Simulation summary

PBE+D3(BJ) run on ZnGeN₂ [P6̄m2] finished: a-axis lattice constant = 3.298 Å, volumetric mass density = 5.436 g/cm³, avg. NN distance rNN = 1.904 Å, d_min(Ge–first shell) = 1.904 Å, distance from germanium to the furthest atom in its first coordination sphere = 1.904 Å
revPBE run on YLaN2 [P4/mmm] (remark: doubtful) finished: electronic DOS in a window of about ±0.2 eV centered on the Fermi energy = 0.092 states/eV per atom
DFT-HSE06 run on ordered Na₀.₅Li₀.₅CrF₄ [Immm] finished: calculated band gap = 5.04 eV
DFT-PBEsol run on Mg₂CdAsP [Pmm2] finished: calculated band gap = 0.00 eV
DFT-r2SCAN run on Bi2RuFeO6 [R3], +1.5% uniaxial strain along [0001] finished: calculated band gap = 0.00 eV
MACE-MPA-0 (machine-learned potential) run on Zr2CN [P4/mmm] finished: elastic stiffness c44 = 162.8 GPa, νH = 0.216, polycrystalline longitudinal sound velocity = 8.488 km s⁻¹, polycrystalline transverse sound velocity = 5.111 km s⁻¹, elastic Debye temperature θD = 723.6 K
DFT-PBE run on ordered Sn₀.₅Ge₀.₅Bi₂Te₄, 2D slab finished: EA = 3.54 eV
DFT-PBE run on α-quartz GeO₂ [P3₁21], +2.4% biaxial strain in the (0001) plane, other dimensions held finished: calculated minimum vertical band gap = 3.098 eV [experiment: unstrained GeO2 (hexagonal, quartz type, P3121): band gap 6.6 eV]
PET-OMat-S+D3(BJ) (machine-learned potential) run on GeSi3C4 [P3m1] finished: E_form = -0.14 eV per atom
DFT-r2SCAN run on La₂Ag₄MgIn [P4/mmm] finished: calculated band gap = 0.00 eV
DFT-PBEsol run on rutile TiO2 [P42/mnm], -1% uniaxial strain along [100] finished: εs = 396.9 [experiment: unstrained TiO2 (rutile, P42/mnm): static permittivity 100 (static)]
DFT-HSE06 run on GeSc2Te4 [R-3m] finished: calculated band gap = 1.27 eV